At the PBEsol on rescaled r²SCAN geometries level, a suspended (100)-oriented film, 1.23 nm in thickness, of Ag (Fm3̄m) (6 monolayers, 300 K, transport along [001]) (remark: not checked against measurements) shows a ballistic Landauer conductance per width of 12.5 G₀/nm, a G_ballistic/A of 0.795 ×10¹⁵ S/m², a (G_bal/A)/(G_bal/A)_bulk of 0.914 and a conductivity relative to bulk at the same constant relaxation time of 0.866.
At the PBEsol on rescaled r²SCAN geometries level, a free-standing 0.44 nm thick (111) film of Ir (Fm-3m) (2 atomic layers, 300 K, current along [10-1]) (remark: not checked against measurements) shows a ballistic Landauer conductance per width of 12.7 G₀/nm, a G_ballistic/A of 2.22 ×10¹⁵ S/m², a (G_bal/A)/(G_bal/A)_bulk of 1.09 and a conductivity relative to bulk at the same constant relaxation time of 0.731.
At the PBEsol + non-self-consistent spin-orbit coupling on rescaled r²SCAN geometries level, a free-standing 2.32 nm thick (110) film of RuAl (Pm-3m) (11 atomic layers, 300 K, current along [1-10]) (remark: not checked against measurements; functionals differ widely on its moments) shows a ballistic Landauer conductance per unit width at μ − EF = -0.2 eV of 27.8 G₀/nm, a ballistic Landauer conductance per unit width at μ − EF = -0.1 eV of 26.8 G₀/nm, a ballistic Landauer conductance per unit width at μ − EF = +0.1 eV of 23.9 G₀/nm and a ballistic Landauer conductance per unit width at μ − EF = +0.2 eV of 21.6 G₀/nm.
At the PBEsol on rescaled r²SCAN geometries level, a suspended (110)-oriented film, 0.27 nm in thickness, of Rh (Fm3̄m) (2 monolayers, 300 K, transport along [001]) (remark: not checked against measurements) shows a ballistic Landauer conductance per width of 4.99 G₀/nm, a G_ballistic/A of 1.45 ×10¹⁵ S/m², a (G_bal/A)/(G_bal/A)_bulk of 0.604 and a conductivity relative to bulk at the same constant relaxation time of 0.307.
According to PBEsol on rescaled r²SCAN geometries, a suspended (111)-oriented film, 0.71 nm in thickness, of Al₃Sc (Pm3̄m) (3 layers of atoms, upper face decorated with ordered fluorine adatoms (3.5 nm⁻²), J ∥ [101̄], T = 300 K) (remark: not checked against measurements) has a ballistic Landauer conductance per width of 2.50 G₀/nm, a G_ballistic/A of 0.274 ×10¹⁵ S/m², a (G_bal/A)/(G_bal/A)_bulk of 0.476, a conductivity relative to bulk at the same constant relaxation time of 0.262 and a ballistic conductance relative to the clean film along the same crystal direction of 0.825.
At the r2SCAN level, a suspended (001)-oriented film, 1.17 nm in thickness, of MoSi₂ (I4/mmm) (9-atomic-layer slab, both surfaces Si-terminated, unrelaxed spacing of 1.29 Å to the subsurface Mo layer, ordered H adlayer (9.7 atoms/nm²) on the top surface, T = 300 K, transport along [110]) (remark: not checked against measurements) shows a ballistic Landauer conductance per unit width at μ − EF = -0.2 eV of 5.38 G₀/nm, a ballistic Landauer conductance per unit width at μ − EF = -0.1 eV of 5.46 G₀/nm, a ballistic Landauer conductance per unit width at μ − EF = +0.1 eV of 5.33 G₀/nm and a ballistic Landauer conductance per unit width at μ − EF = +0.2 eV of 5.10 G₀/nm.
According to PBEsol + non-self-consistent spin-orbit coupling on rescaled r²SCAN geometries, a suspended (100)-oriented film, 1.02 nm in thickness, of RuSi (Pm3̄m) (7 atomic layers, Si-terminated on both sides, T = 300 K, transport along [011]) (remark: not checked against measurements; functionals differ widely on its moments) has a ballistic Landauer conductance per width of 10.4 G₀/nm, a G_ballistic/A of 0.793 ×10¹⁵ S/m², a (G_bal/A)/(G_bal/A)_bulk of 1.84 and a conductivity relative to bulk at the same constant relaxation time of 0.885.
At the PBEsol on rescaled r²SCAN geometries level, a free-standing 0.68 nm thick (110) film of WSi2 (I4/mmm) (3 atomic layers, with 5.6 O atoms/nm² adsorbed in an ordered layer on the top face, 300 K, current along [1-1-1]) (remark: not checked against measurements) shows a ballistic Landauer conductance per width of 6.16 G₀/nm, a G_ballistic/A of 0.701 ×10¹⁵ S/m², a (G_bal/A)/(G_bal/A)_bulk of 4.18, a conductivity relative to bulk at the same constant relaxation time of 2.02 and a ballistic conductance relative to the clean film along the same crystal direction of 0.834.
At the RPBE on rescaled r²SCAN geometries level, a suspended (110)-oriented film, 0.76 nm in thickness, of Cu (Fm3̄m) (6 layers of atoms, upper face decorated with ordered nitrogen adatoms (5.5 nm⁻²), J ∥ [11̄0], T = 300 K) (remark: not checked against measurements) shows a ballistic Landauer conductance per width of 4.05 G₀/nm, a G_ballistic/A of 0.402 ×10¹⁵ S/m², a (G_bal/A)/(G_bal/A)_bulk of 0.360, a conductivity relative to bulk at the same constant relaxation time of 0.194 and a ballistic conductance relative to the clean film along the same crystal direction of 0.325.
According to PBEsol + non-self-consistent spin-orbit coupling on rescaled r²SCAN geometries, a suspended (001)-oriented film, 1.18 nm in thickness, of NbAs (I4₁md) (asymmetric slab of 8 atomic layers, ordered O adlayer (8.3 atoms/nm²) on the Nb-terminated top surface, 300 K, transport along the lower-conductivity in-plane <100> direction) (remark: not checked against measurements) has a ballistic Landauer conductance per unit width at μ − EF = -0.2 eV of 6.30 G₀/nm, a ballistic Landauer conductance per unit width at μ − EF = -0.1 eV of 5.94 G₀/nm, a ballistic Landauer conductance per unit width at μ − EF = +0.1 eV of 3.95 G₀/nm and a ballistic Landauer conductance per unit width at μ − EF = +0.2 eV of 3.84 G₀/nm.
At the r2SCAN level, a suspended (110)-oriented film, 0.67 nm in thickness, of Mo (Im3̄m) (3 layers of atoms, upper face decorated with ordered chlorine adatoms (7.1 nm⁻²), J ∥ [001], T = 300 K) (remark: not checked against measurements; the adsorbed atoms are so close that they probably repel and overlap) shows a ballistic Landauer conductance per unit width at μ − EF = -0.2 eV of 9.73 G₀/nm, a ballistic Landauer conductance per unit width at μ − EF = -0.1 eV of 9.68 G₀/nm, a ballistic Landauer conductance per unit width at μ − EF = +0.1 eV of 8.80 G₀/nm and a ballistic Landauer conductance per unit width at μ − EF = +0.2 eV of 8.88 G₀/nm.
At the r²SCAN on rescaled PBEsol geometries level, a free-standing 1.36 nm thick (111) film of Pt (Fm-3m) (6 atomic layers, 300 K, current along [1-21]) (remark: not checked against measurements) shows a ballistic Landauer conductance per unit width at μ − EF = -0.2 eV of 32.5 G₀/nm, a ballistic Landauer conductance per unit width at μ − EF = -0.1 eV of 32.0 G₀/nm, a ballistic Landauer conductance per unit width at μ − EF = +0.1 eV of 25.9 G₀/nm and a ballistic Landauer conductance per unit width at μ − EF = +0.2 eV of 22.5 G₀/nm.
At the PBEsol on rescaled r²SCAN geometries level, a suspended (001)-oriented film, 0.61 nm in thickness, of TiAl (P4/mmm) (indices of the four-atom cell, 3 atomic layers, both faces Al-terminated, 300 K, current along [100]) (remark: not checked against measurements) shows a ballistic Landauer conductance per unit width at μ − EF = -0.2 eV of 4.80 G₀/nm, a ballistic Landauer conductance per unit width at μ − EF = -0.1 eV of 4.37 G₀/nm, a ballistic Landauer conductance per unit width at μ − EF = +0.1 eV of 3.70 G₀/nm and a ballistic Landauer conductance per unit width at μ − EF = +0.2 eV of 4.13 G₀/nm.
According to RPBE on rescaled r²SCAN geometries, a suspended (110)-oriented film, 1.21 nm in thickness, of NiAl (Pm3̄m) (6 layers of atoms, upper face decorated with ordered fluorine adatoms (8.6 nm⁻²), J ∥ [11̄0], T = 300 K) (remark: not checked against measurements) has a ballistic Landauer conductance per width of 14.0 G₀/nm, a G_ballistic/A of 0.879 ×10¹⁵ S/m², a (G_bal/A)/(G_bal/A)_bulk of 0.881, a conductivity relative to bulk at the same constant relaxation time of 0.687 and a ballistic conductance relative to the clean film along the same crystal direction of 1.01.
According to RPBE on rescaled r²SCAN geometries, a suspended (110)-oriented film, 2.96 nm in thickness, of Al (Fm3̄m) (21 monolayers, 300 K, transport along [11̄0]) (remark: not checked against measurements) has a ballistic Landauer conductance per width of 49.6 G₀/nm, a G_ballistic/A of 1.27 ×10¹⁵ S/m², a (G_bal/A)/(G_bal/A)_bulk of 0.883 and a conductivity relative to bulk at the same constant relaxation time of 0.767.
At the RPBE on rescaled r²SCAN geometries level, a suspended (100)-oriented film, 0.66 nm in thickness, of CoSi (P2₁3) (12 atomic planes, Co/Si-terminated top and bottom, each cut 0.87 Å above the next Co/Si plane, 300 K, J ∥ lower-σ in-plane <100> axis) (remark: not checked against measurements; functionals differ widely on its moments; very sensitive to the Fermi level) shows a ballistic Landauer conductance per unit width at μ − EF = -0.2 eV of 3.23 G₀/nm, a ballistic Landauer conductance per unit width at μ − EF = -0.1 eV of 2.19 G₀/nm, a ballistic Landauer conductance per unit width at μ − EF = +0.1 eV of 3.57 G₀/nm and a ballistic Landauer conductance per unit width at μ − EF = +0.2 eV of 3.80 G₀/nm.